First-principles data

Task: estimate the r2SCAN+rVV10 shifted to the HSE06 gap result for cubic Cs2SeI6 in Fm-3m.
Answer: direct absorption coefficient at 589 nm 13 per μm and ideal solar conversion efficiency of a 0.5 micron thick PV cell without phonon-assisted absorption 23.0 %

Task: estimate the r²SCAN result for cubic CoMn2S4 in Fd-3m.
Answer: minimum cobalt–sulfur bond distance d_min 2.22 Å and minimum manganese–sulfur bond distance d_min 2.43 Å

Q: What does r²SCAN give for triclinic K4V2O3(SO4)4 in P-1?
A: The minimum sulfur–oxygen bond distance d_min is 1.44 Å, the minimum vanadium–oxygen bond distance d_min is 1.57 Å and the minimum potassium–oxygen bond distance d_min is 2.72 Å.

Task: estimate the r²SCAN result for K3MnN3 in C2/m.
Answer: energy offset between the first and second valence bands 0.35 eV

Q: What does r2SCAN+rVV10 give for rhombohedral Rb3Tl3CaBr8 in R-3m?
A: The V/N is 39.7 Å³/atom.

Task: estimate the r2SCAN+rVV10 result for monoclinic Zr2TiSe6 in C2/m.
Answer: electron band mass 0.68 m0

Q: What does r2SCAN+rVV10 give for triclinic C26H16N4O4 in P-1?
A: The 45 component of the elastic stiffness tensor in Voigt notation is 3.0 GPa, the 46 component of the elastic stiffness tensor in Voigt notation is 0.8 GPa and the 56 component of the elastic stiffness tensor in Voigt notation is 0.2 GPa.

Q: What does r2SCAN+rVV10 give for C2H5Cu2N5O5S in P21/c?
A: The 46 component of the elastic stiffness tensor in Voigt notation is -3.6 GPa.